| Crystal | Case | Functional | Remark | Core-level F 1s binding-energy shift (relative to F bonded to C in gaseous CF2) [eV] |
|---|---|---|---|---|
| pristine α-Al<sub>2</sub>O<sub>3</sub>(0001) | F atom (in CF; bonded to C) of reacted CF2 (split into CF (on Al and O) and F (on Al)), 0.73 nm⁻² coverage | PBEsol ΔSCF on r2SCAN+rVV10 geometries | not checked against measurements; other products may be lower | -2.90 |